formula & case & theory & remark & result \\
\hline
clean GaAs(111)B(2×2) slab & reaction Si2H6(g) → SiH3* + SiH3* (dissociative adsorption) at two atoms of one trimer (bare As and bare As), 1.66 nm² cell & r2SCAN+rVV10 & not checked against measurements & energy of adsorption before reaction, with negative values for bound states -0.39 eV; energy change on going from the separated reactants to the product -0.39 eV \\
otherwise clean GaP(110) & reaction AsH2C(CH3)3(g) + Cl* → AsHC(CH3)3* + HCl(g) (exchange with a surface group; the molecule's H atom bonds to the surface group's Cl atom, and the rest of the molecule stays on the surface) at a surface Ga atom, a neighbouring P bears H, 1.25 nm² cell & r2SCAN+rVV10 & not checked against measurements & energy change on reactant adsorption (adsorbed minus separated) -1.15 eV; overall reaction energy ΔE (isolated reactants → isolated products) 0.75 eV \\
GaN(10-10), with one NH2 on each top Ga and one H on each top N & reaction NH2* + H2O2 → OOH* + NH3 (surface group's replacement), 0.99 nm² cell & rev-vdW-DF2//r2SCAN+rVV10 & not checked against measurements & energy change on reactant adsorption (adsorbed minus separated) -0.82 eV; overall reaction energy ΔE (isolated reactants → isolated products) -0.52 eV; ΔE_rxn (separated reactants → separated products, best site found) -0.78 eV; ΔE (separated reactants → adsorbed products, before desorption) -0.01 eV \\
H/Ge(111) at a coverage of one H on every top-layer Ge atom & etch step (*Ge)GeH2F + HF(g) → *GeH + GeH2F2(g) (HF breaking the last Ge-Ge back bond), 1.25 nm² cell & HSE06-D3(BJ)//r2SCAN+rVV10 & not checked against measurements & energy change on adsorption of the intact reactant (negative if bound) -0.38 eV; overall reaction energy (isolated reactants to isolated products) 0.15 eV; energy of the adsorbed products relative to the separated reactants -0.01 eV; E_des of the gaseous product 0.16 eV \\
hydroxylated rutile SnO2(110), with 4.7 terminal OH and 4.7 bridging OH per nm² & etch step *Sn + *OH + HBr(g) → *Sn-Br + H2O(g) (HBr turning OH into H2O), 1.29 nm² cell & r2SCAN+rVV10 & not checked against measurements; sensitive to the slab's thickness & energy change on adsorption of the intact reactant (negative if bound) -0.32 eV; overall reaction energy (isolated reactants to isolated products) -0.49 eV; energy of the adsorbed products relative to the separated reactants -0.93 eV; E_des of the gaseous product 0.43 eV \\
H-Si(100) surface (2×1, 1 H on each dimer atom) & etch step (*Si)2(*SiH)Si• + HBr(g) → (*Si)2(*SiH)SiBr + H(g) (the dangling bond taking Br from HBr), 1.18 nm² cell & HSE06-D3(BJ)//r2SCAN+rVV10 with a ωB97M-V cluster correction & not checked against measurements & energy change on adsorption of the intact reactant (negative if bound) -0.15 eV; overall reaction energy (isolated reactants to isolated products) 0.14 eV; energy of the adsorbed products relative to the separated reactants 0.23 eV; E_des of the gaseous product -0.09 eV \\
F-terminated α-quartz SiO₂(0001) (9.7 F/nm²) & etch step (*O)2SiF2 + H(g) → (*O)SiHF2 + *O• (H• breaking the Si-O back bond, from the Si side), 1.44 nm² cell & HSE06-D3(BJ)//r2SCAN+rVV10 & not checked against measurements & energy change on adsorption of the intact reactant (negative if bound) -0.02 eV; E_rxn (product minus isolated reactants) 1.94 eV \\
hydroxylated α-Al2O3(0001), with 15.3 bridging OH per nm² & reaction O-Ti(OiPr)3* + H2O → O-Ti(OH)(OiPr)2* + iPrOH (co-reactant's ligand exchange; following O-H* + Ti(OiPr)4 → O-Ti(OiPr)3* + iPrOH; the grafted Ti is bonded to one O and two OH of the surface), 1.37 nm² cell & HSE06-D3(BJ)//r2SCAN+rVV10 & not checked against measurements & energy change on reactant adsorption (adsorbed minus separated) -0.71 eV; overall reaction energy ΔE (isolated reactants → isolated products) 0.35 eV; ΔE_rxn (separated reactants → separated products, best site found) 0.27 eV; ΔE (separated reactants → adsorbed products, before desorption) -0.31 eV; energy required to desorb the gaseous product 0.65 eV \\
diamond (111) face with all other surface sites capped by H atoms & reaction H(g) + NH2* → NH* + H2(g) (abstraction by a radical) at a surface C atom, a neighbouring C bears H, 0.88 nm² cell & rev-vdW-DF2//r2SCAN+rVV10 & not checked against measurements & energy of adsorption before reaction, with negative values for bound states -0.17 eV; reaction energy ΔE, separated reactants → separated products -0.35 eV; reaction energy ΔE, separated reactants → adsorbed products (before desorption) -0.41 eV; ΔE_des of the gaseous product 0.06 eV \\
clean InAs(001)-β2(2×4) & reaction Ga(CH3)3(g) → Ga(CH3)2* + CH3* (dissociative adsorption; Ga(CH3)2 goes to the As atom and CH3 to the In atom) at a threefold atom at the trench's edge and the dimer atom that it bears (bare In and bare As), 2.96 nm² cell & RPBE//r2SCAN+rVV10 & not checked against measurements & energy of adsorption before reaction, with negative values for bound states 0.25 eV; energy change on going from the separated reactants to the product -0.15 eV \\
GaF₃(011̄2) at its fivefold site & ligand transfer F* + NbCl5 → Cl* + NbFCl4, which hands Cl to a top Ga atom (originally bonded to 5 F), 2.01 nm² cell & RPBE//r2SCAN+rVV10 & not checked against measurements & energy of adsorption before the reaction step (negative if bound) -0.20 eV \\
β-Si3N4(10-10) with 4.5 NH2 and 4.5 NH per nm² & etch step (*N)Si(OH)3 + H2O(g) → *NH + Si(OH)4(g) (H2O breaking the last Si-N back bond; once the site has reacted with 2 H2O; the site also has a dative bond to *NH2), 1.32 nm² cell & RPBE//r2SCAN+rVV10 & not checked against measurements & energy change on adsorption of the intact reactant (negative if bound) -0.31 eV; overall reaction energy (isolated reactants to isolated products) -1.07 eV; energy of the adsorbed products relative to the separated reactants -1.42 eV; E_des of the gaseous product 0.35 eV \\
hydroxylated hexagonal La2O3(0001), with 10.0 OH per nm² & etch step *La + *OH + HF(g) → *La-F + H2O(g) (HF turning OH into H2O), 1.20 nm² cell & HSE06-D3(BJ)//r2SCAN+rVV10 & not checked against measurements; the surface has many forms, and lower ones may exist; the surface is metastable, as it has a lower form & energy change on adsorption of the intact reactant (negative if bound) -1.06 eV; overall reaction energy (isolated reactants to isolated products) -0.69 eV; reaction energy ΔE at the most favourable site found (isolated reactants to isolated products) -0.87 eV; energy of the adsorbed products relative to the separated reactants -1.31 eV \\
Si0.5Ge0.5(100)-(2×1), with one Cl on each dimer atom & etch step (*Si)SiCl3 + H(g) → *Si• + SiHCl3(g) (H• breaking the last Si-Si back bond; once the site has reacted with 2 Cl2), at a site where one Si atom starts bonded to Cl at 2.05, Cl at 2.06, Cl at 2.06, Si at 2.46 Å, 1.22 nm² cell & HSE06-D3(BJ)//r2SCAN+rVV10 & not checked against measurements; includes the strain of a crowded layer; one random arrangement of the alloy & energy of adsorption before the reaction step (negative if bound) -0.02 eV; overall reaction energy, separated reactants to separated products -3.00 eV; reaction energy before product desorption, relative to the separated reactants -3.39 eV; energy change on desorption of the gaseous product 0.39 eV \\
clean GaAs(110) surface & reaction AsH3(g) → AsH2* + H* (dissociative adsorption; AsH2 goes to the Ga atom and H to the N atom) at two bonded surface atoms (bare Ga and bare N), 1.35 nm² cell & ωB97M-V//r2SCAN+rVV10 & not checked against measurements & energy of adsorption before reaction, with negative values for bound states -0.68 eV; energy change on going from the separated reactants to the product -1.87 eV \\
clean (101̄0) facet of wurtzite-phase ZnO & reaction AlMe2(OiPr) → AlMe(OiPr)* + Me* (dissociative adsorption), 1.34 nm² cell & HSE06-D3(BJ)//r2SCAN+rVV10 & not checked against measurements & energy of adsorption before reaction, with negative values for bound states -3.31 eV; energy change on going from the separated reactants to the product -3.59 eV \\
(101̄4)-oriented MgCl₂ surface & ligand transfer Cl* + Hdmae → dmae* + HCl (dmae = 2-dimethylaminoethoxide), which hands dmae to a top Mg atom (originally bonded to 5 Cl), 1.56 nm² cell & HSE06-D3(BJ)//r2SCAN+rVV10 & not checked against measurements & energy of adsorption before the reaction step (negative if bound) -1.45 eV; reaction energy before product desorption, relative to the separated reactants -0.65 eV; ΔE_rxn (separated reactants → separated products, lowest-energy surface configuration found) -0.61 eV \\
clean Ir(111) & etch step CH3Cl(g) → CH3 (on 1 Ir) + Cl (on 3 Ir) (CH3Cl breaking its C-Cl bond), 1.02 nm² cell & RPBE//r2SCAN+rVV10 & not checked against measurements & energy of adsorption before the reaction step (negative if bound) 0.20 eV; energy change from the separated reactants to the product -0.40 eV \\
bare surface of amorphous InGaZnO₄ & reaction TiCl4 → TiCl3* + Cl* (dissociative adsorption), 1.16 nm² cell & r2SCAN+rVV10 & not checked against measurements; one patch of a glass that a learned potential made & energy change on reactant adsorption (adsorbed minus separated) -3.22 eV; relative energy of the product (non-interacting reactants taken as zero) -3.20 eV; ΔE_rxn relative to the separated reactants, best site found -3.32 eV \\